Relaxed structures from a DFT study of interstitial H near the interface of monoclinic ZrO2(001) on amorphous SiO2

They can include metastable forms and reference structures, such as a clean host or a free molecule. Learned potentials proposed many of the starting structures, and made any amorphous part.

A periodic cell (HO356Si78Zr100, charge +1), relaxed in HSE06:
535
Lattice="11.6852 11.6515 0 -11.4247 11.6515 0 0 0 26.6745" pbc="T T T"
O -0.939 1.858 0.145
O 0.564 4.131 0.085
O 2.901 8.72 0.12
O -3.529 8.906 0.123
O 8.028 8.91 0.119
O -8.055 11.431 0.107
O 3.497 11.43 0.108
O 0.678 15.778 0.097
O 3.029 20.368 0.132
O 1.204 6.811 0.241
O -0.812 13.499 0.151
O 1.316 18.468 0.241
O -5.182 15.849 0.357
O 6.372 15.842 0.359
O 0.603 9.387 0.532
O -8.612 13.963 0.541
O 2.94 13.961 0.545
O 0.732 21.045 0.534
O -1.818 5.354 0.555
O -1.692 17.014 0.556
Zr -5.79 11.496 0.682
Zr 5.768 11.497 0.677
O -3.904 11.936 0.652
O 7.653 11.934 0.652
O -6.085 7.096 0.822
O 5.48 7.098 0.807
Zr 3.561 6.836 1
Zr -1.462 9.082 1.005
Zr 3.681 18.485 1.023
Zr -1.33 20.739 1.006
Zr 0.816 2.26 1.272
Zr -3.711 4.521 1.287
Zr 0.944 13.909 1.278
Zr -3.582 16.174 1.289
Zr -2.223 12.449 1.44
Zr 9.335 12.454 1.438
Zr -6.635 14.879 1.431
Zr 4.92 14.875 1.431
Zr 0.146 5.643 1.617
Zr -9.111 10.195 1.585
Zr 2.442 10.191 1.581
Zr 0.274 17.296 1.624
Zr -4.681 8.057 1.694
Zr 6.875 8.062 1.694
O 3.68 4.941 1.8
O -10.202 11.983 1.82
O 1.351 11.981 1.821
O 3.812 16.586 1.812
O -5.63 9.822 1.914
O 5.923 9.823 1.911
O -3.031 14.365 1.858
O 8.525 14.364 1.857
O -0.812 7.422 2.05
O -0.686 19.076 2.05
O -1.352 10.794 2.436
O 10.205 10.796 2.435
O -5.913 13.132 2.395
O 5.641 13.128 2.396
O -3.754 6.225 2.493
O -3.622 17.878 2.497
O 0.917 3.825 2.581
O -8.24 8.457 2.613
O 3.314 8.452 2.603
O 1.048 15.476 2.588
O -2.851 8.736 2.749
O 8.703 8.739 2.748
O -0.627 1.763 2.784
O 1.735 6.326 2.843
O -7.65 11.057 2.82
O 3.9 11.053 2.824
O -0.496 13.414 2.789
O 1.874 17.98 2.839
O -5.054 15.699 2.875
O 6.501 15.697 2.877
O -1.14 5.17 3.261
O 1.262 9.827 3.297
O -3.225 12.221 3.32
O 8.33 12.221 3.317
O -7.862 14.533 3.262
O 3.692 14.529 3.267
O -1.008 16.823 3.265
O 1.393 21.481 3.3
O -5.615 7.656 3.528
O 5.938 7.655 3.523
Zr 2.658 4.663 3.742
Zr -11.197 11.665 3.7
Zr 0.359 11.662 3.702
Zr -4.21 13.971 3.739
Zr 7.344 13.97 3.74
Zr 2.791 16.31 3.746
Zr -1.971 7.038 3.75
Zr -6.664 9.438 3.786
Zr 4.888 9.437 3.784
Zr -1.842 18.692 3.751
Zr -2.807 10.398 4.124
Zr 8.745 10.401 4.123
Zr -7.416 12.727 4.053
Zr 4.138 12.723 4.056
Zr -0.605 3.396 4.191
Zr -5.179 5.751 4.204
Zr 1.793 8.015 4.158
Zr -0.472 15.046 4.197
Zr -5.049 17.403 4.204
Zr 1.926 19.668 4.163
O 4.374 5.431 4.521
O -4.827 10.113 4.503
O 6.725 10.113 4.502
O -9.463 12.446 4.453
O 2.091 12.443 4.459
O 4.504 17.079 4.527
O -2.615 3.06 4.557
O -0.223 7.613 4.612
O -2.483 14.714 4.557
O -0.092 19.267 4.61
O 1.307 3.678 5.141
O -0.93 10.659 5.079
O 10.623 10.658 5.078
O -5.526 12.994 5.068
O 6.028 12.992 5.07
O 1.44 15.329 5.149
O -3.28 5.991 5.153
O -7.887 8.332 5.198
O 3.665 8.332 5.192
O -3.148 17.644 5.158
O -0.295 1.482 5.386
O -2.503 8.451 5.417
O -7.115 10.809 5.39
O 4.439 10.808 5.392
O -0.163 13.134 5.39
O -4.745 15.46 5.436
O 6.808 15.458 5.439
O -2.373 20.103 5.415
O 2.105 6.124 5.452
O 2.235 17.775 5.457
O 1.376 9.062 5.948
O -7.803 13.732 5.936
O 3.752 13.731 5.941
O -0.976 4.437 5.994
O -3.202 11.413 5.96
O 8.351 11.416 5.956
O -0.842 16.088 6
O 1.507 20.713 5.951
O -5.548 6.661 6.091
O 6.007 6.664 6.088
Zr 1.613 1.751 6.332
Zr -5.207 11.05 6.339
Zr 6.346 11.052 6.339
Zr 1.744 13.402 6.337
Zr -3.002 4.09 6.397
Zr 3.967 6.41 6.421
Zr -0.603 8.686 6.392
Zr -2.871 15.742 6.396
Zr 4.1 18.059 6.426
Zr -0.473 20.341 6.388
Zr -1.442 12.077 6.743
Zr 10.112 12.079 6.741
Zr -6.068 14.428 6.746
Zr 0.779 5.109 6.82
Zr -3.79 7.41 6.825
Zr -8.416 9.739 6.78
Zr 3.135 9.738 6.778
Zr 5.486 14.428 6.752
Zr 0.914 16.758 6.824
Zr -3.66 19.062 6.826
O -9.384 11.543 7.086
O 2.173 11.544 7.092
O 4.413 4.578 7.187
O -4.763 9.202 7.152
O 6.794 9.204 7.153
O -2.364 13.917 7.189
O 9.191 13.917 7.191
O 4.545 16.229 7.198
O -0.134 6.915 7.287
O -0.001 18.565 7.284
O -0.599 10.376 7.679
O -5.178 12.724 7.694
O 6.372 12.723 7.697
O -0.469 22.028 7.678
O 1.651 3.397 7.753
O -2.926 5.716 7.812
O -7.528 8.035 7.807
O 4.025 8.037 7.803
O 1.783 15.048 7.765
O -2.791 17.365 7.821
O 0.118 1.293 8.002
O -6.711 10.601 7.978
O 4.843 10.601 7.981
O 0.25 12.949 8.007
O -4.332 15.304 8.041
O 7.223 15.304 8.045
O 2.482 5.962 8.082
O -2.108 8.255 8.088
O 2.613 17.612 8.091
O -1.975 19.907 8.083
O 2.013 9.379 8.541
O 2.149 21.031 8.543
O -2.54 11.743 8.559
O 9.007 11.738 8.553
O -7.124 14.106 8.573
O 4.43 14.105 8.583
O -0.326 4.746 8.663
O -4.844 7.093 8.73
O 6.708 7.093 8.723
O -0.193 16.399 8.673
Zr -10.449 11.21 8.925
Zr 1.103 11.209 8.93
Zr -3.444 13.548 8.949
Zr 3.345 4.244 9.015
Zr -5.832 8.883 8.99
Zr 5.717 8.884 8.987
Zr 8.107 13.546 8.952
Zr 3.478 15.896 9.029
Zr -1.24 6.57 9.125
Zr -1.099 18.224 9.114
Zr -6.686 12.264 9.315
Zr 4.865 12.261 9.323
Zr 0.151 2.927 9.415
Zr -2.105 9.928 9.387
Zr 9.45 9.933 9.38
Zr 0.292 14.578 9.424
Zr -4.401 5.256 9.474
Zr 2.504 7.626 9.482
Zr -4.275 16.909 9.47
Zr 2.645 19.278 9.484
O -8.692 11.905 9.707
O 2.86 11.895 9.722
O -4.094 9.607 9.782
O 7.463 9.592 9.787
O -1.841 2.437 9.942
O -1.706 14.11 9.94
O -6.284 16.58 9.907
O 5.269 16.585 9.922
O 0.534 7.162 9.969
O 0.667 18.827 9.967
O -0.229 10.228 10.238
O -0.096 21.872 10.237
O 2.016 3.209 10.348
O -4.796 12.516 10.293
O 6.757 12.502 10.297
O -2.546 5.419 10.446
O -7.117 7.807 10.433
O 4.432 7.808 10.426
O 2.149 14.863 10.367
O -2.421 17.112 10.483
O 0.479 0.99 10.61
O -6.357 10.306 10.565
O 5.2 10.298 10.569
O 0.607 12.646 10.613
O -4.014 14.976 10.58
O 7.528 14.965 10.581
O 2.861 5.633 10.677
O 2.984 17.284 10.694
O -1.776 7.96 10.798
O -1.644 19.621 10.787
O 2.116 8.92 11.146
O -7.075 13.291 11.104
O 4.478 13.286 11.114
O 2.252 20.574 11.146
O -2.521 11.046 11.187
O 9.035 11.04 11.184
O -0.229 3.91 11.299
O -0.092 15.574 11.32
Zr -2.277 3.659 11.642
O -4.809 6.186 11.591
Zr -9.083 12.867 11.574
Zr 2.467 12.859 11.588
Zr -2.141 15.301 11.646
O -4.687 17.85 11.557
Zr 4.733 5.97 11.665
Zr -4.433 10.54 11.662
Zr 7.127 10.527 11.661
Zr 4.878 17.62 11.681
Zr 0.108 8.314 11.764
Zr -5.253 13.877 11.825
Zr 6.302 13.868 11.831
Zr 0.258 19.993 11.752
Zr -7.681 9.548 11.933
Zr 3.864 9.539 11.931
Zr -0.725 11.624 11.886
Zr 10.829 11.638 11.882
Zr 1.557 4.627 12.071
Zr 1.697 16.279 12.09
Zr -2.931 18.728 12.343
O -3.964 8.837 12.437
O 7.626 8.815 12.438
O -8.518 11.231 12.374
O 3.057 11.232 12.392
Zr -3.083 7.099 12.462
O -6.387 15.538 12.537
O 1.47 6.93 12.61
O 5.161 15.517 12.555
O 1.592 18.599 12.628
O -0.473 9.913 12.741
O -0.336 21.577 12.742
O 2.568 2.915 12.899
O -4.183 12.344 12.931
O 7.372 12.331 12.933
O -1.735 13.305 12.884
O 9.818 13.291 12.89
O 2.692 14.562 12.917
O -7.545 7.789 13.048
O 4.008 7.78 13.046
O -2.131 4.975 13.148
O -6.068 10.618 13.137
O 5.506 10.588 13.14
O -3.751 14.747 13.089
O 7.798 14.736 13.092
O -0.99 7.112 13.249
O -10.755 12.27 13.236
O 0.813 12.266 13.222
O -1.999 16.638 13.152
O -0.876 18.791 13.238
O 3.304 5.447 13.315
O 3.429 17.108 13.322
Si 2.725 6.936 13.623
O -6.619 13.275 13.638
Si -7.397 14.781 13.581
Si 4.158 14.752 13.598
Si 2.86 18.6 13.627
O 0.469 4.825 13.682
O 4.92 13.241 13.661
Si -3.14 13.371 13.699
Si 8.413 13.363 13.702
O 0.596 16.501 13.727
Si -0.888 5.618 13.986
Si -0.76 17.306 13.959
O 1.588 9.867 14.312
Si -6.379 11.73 14.268
Si 5.18 11.692 14.277
O 1.719 21.523 14.319
O -3.395 7.006 14.449
O -3.31 18.59 14.412
Si -10.747 11.329 14.532
Si 0.819 11.33 14.527
O 2.302 7.45 15.104
O 10.859 11.03 15.134
O -0.681 11.062 15.126
O 3.937 11.131 15.102
O -7.653 11.225 15.08
O -7.479 15.213 15.093
O 4.076 15.206 15.102
O 2.451 19.11 15.115
O -3.227 13.349 15.326
O 8.322 13.334 15.329
O -5.295 11.911 15.44
O 6.271 11.879 15.446
O -1.051 5.396 15.586
Si 1.628 8.845 15.584
O -0.984 17.178 15.591
Si 1.806 20.515 15.596
O -2.483 9.154 15.677
O -2.283 20.693 15.698
O -9.962 11.986 15.81
O 1.637 11.994 15.781
Si -3.181 19.37 15.754
Si -3.222 7.708 15.876
O 0.096 8.713 16.06
Si -1.094 9.831 16.107
O 0.281 20.37 16.114
Si -0.925 21.46 16.128
Si -8.634 11.216 16.341
Si 2.922 11.171 16.338
Si -4.532 13.039 16.289
Si 7.02 13.021 16.291
O -4.671 7.9 16.541
O 6.868 7.918 16.524
O -5.419 14.397 16.521
O 6.115 14.359 16.535
Si -6.814 15.243 16.547
Si 4.727 15.219 16.564
O 2.512 9.633 16.703
O -8.992 9.661 16.699
O 4.765 5.168 16.879
O 4.884 16.783 16.916
Si -1.185 5.854 17.126
O -2.403 6.91 17.053
O -2.412 18.427 17.134
Si -1.004 17.419 17.158
O -7.913 14.617 17.54
O 3.614 14.571 17.53
O 0.196 6.55 17.608
O -1.203 10.408 17.595
O 10.292 10.369 17.606
O 3.552 11.921 17.61
O -8.01 11.971 17.608
O -6.913 7.725 17.699
O -4.206 12.403 17.738
O 7.356 12.376 17.739
O 0.259 18.243 17.672
O 4.646 7.722 17.766
Si 6.133 8.35 17.892
Si -5.415 8.357 17.88
Si 4.222 6.163 18.039
O -5.201 9.949 17.978
O 6.386 9.918 18.043
Si 4.35 17.84 18.024
H -2.927 18.523 17.955
O 2.754 17.749 18.222
O -1.43 4.689 18.267
O 2.651 6.062 18.288
O -1.28 16.287 18.291
Si -8.342 13.34 18.413
Si 3.202 13.29 18.406
O 1.63 13.287 18.749
O 1.513 1.702 18.758
Si -4.48 11.162 18.774
Si 7.089 11.172 18.809
Si 1.188 6.414 18.866
Si 1.337 18.086 18.884
O 6.819 7.598 19.18
Si -1.423 10.688 19.154
Si 10.141 10.705 19.168
O 5.031 5.669 19.346
O -4.883 7.741 19.294
O -3.027 10.789 19.413
O 5.093 17.385 19.378
O 8.54 10.807 19.455
O -0.641 12.048 19.533
O 10.949 12.054 19.493
O 1.258 7.786 19.694
O -7.418 13.387 19.718
O 4.117 13.353 19.716
O 1.391 19.448 19.716
Si -0.768 4.4 19.75
O 0.619 5.24 19.82
Si -0.584 16.016 19.795
O 0.78 16.885 19.811
Si 0.392 1.481 19.909
O -5.546 11.509 19.937
Si 0.529 13.081 19.922
O -0.737 9.506 20.029
O 6.012 11.507 19.956
O -0.603 21.162 20.032
O -0.416 2.86 20.053
Si 6.221 6.404 20.13
O -0.234 14.49 20.084
Si -5.398 6.481 20.162
O -4.165 5.482 20.392
O -3.956 17.078 20.369
O -9.73 10.204 20.52
O 1.828 10.178 20.521
Si 0.704 8.998 20.579
Si 0.843 20.673 20.594
Si 4.962 12.45 20.743
Si -6.582 12.455 20.729
O -1.743 4.847 20.963
O -1.563 16.487 20.989
O -10.241 12.638 21.254
O 1.327 12.608 21.265
O 5.569 6.856 21.545
Si -3.202 5.022 21.605
O -6.05 6.878 21.599
Si -9.335 11.328 21.639
Si 2.226 11.292 21.646
O 3.827 11.622 21.591
O -7.733 11.65 21.579
O -5.6 13.413 21.57
O 5.931 13.423 21.572
Si -3.031 16.641 21.629
O 0.546 8.563 22.135
O -6.115 15.915 22.081
O 5.388 15.913 22.104
O 0.683 20.234 22.144
O -3.624 15.231 22.213
O 7.895 15.256 22.196
Si -5.143 14.671 22.447
Si 6.387 14.688 22.446
Si 5.114 5.763 22.667
O -3.21 6.2 22.741
Si 5.215 17.415 22.696
O -3.064 17.845 22.731
O -9.796 10.697 23.081
O 1.765 10.665 23.086
O 3.62 5.884 23.202
O 3.724 17.536 23.244
Si 0.774 9.411 23.494
Si 0.913 21.088 23.502
O -5.34 17.587 23.943
O -5.482 5.914 23.966
O -0.643 9.923 24.048
O -5.34 14.144 23.969
O 6.208 14.145 23.968
Si -3.922 18.32 24.049
Si -4.068 6.659 24.056
O -0.511 21.588 24.051
O -4.315 8.232 24.313
O 7.263 8.242 24.298
O 1.746 4.726 24.442
O -1.187 12.36 24.44
O 10.37 12.373 24.439
O -0.183 3.01 24.513
O -0.081 14.658 24.524
O 1.871 16.343 24.462
Si 3.259 5.214 24.647
O -3.152 10.483 24.568
O 8.406 10.496 24.567
O 1.358 8.478 24.676
O -7.864 13.116 24.678
O 3.689 13.114 24.68
Si 3.377 16.851 24.678
O 1.498 20.153 24.681
O -0.725 5.535 24.849
Si -1.632 10.862 24.892
Si 9.925 10.876 24.895
O -0.592 17.189 24.851
Si -6.586 14.111 24.982
Si 4.969 14.107 24.986
O -7.233 15.582 25.003
O 4.319 15.575 25.035
Si 0.368 4.394 25.152
Si 0.485 16.036 25.163
Si -0.339 1.635 25.303
Si -0.217 13.277 25.308
O -3.157 17.734 25.348
O -3.295 6.079 25.358
Si -4.163 9.48 25.355
Si 7.398 9.488 25.352
O 3.483 6.246 25.814
O -5.493 10.279 25.779
O 6.064 10.278 25.772
O -10.266 12.732 25.753
O 1.286 12.735 25.753
O 3.59 17.882 25.847
Si -1.762 6.255 25.855
Si -1.627 17.913 25.857
O -1.315 7.765 26.101
Si -8.632 12.762 26.066
Si 2.92 12.761 26.068
O -1.186 19.425 26.096
Si 1.402 8.294 26.278
Si 1.531 19.95 26.283
O -6.156 13.519 26.444
O 5.4 13.51 26.447
O -1.494 10.847 26.511
O 10.063 10.856 26.512
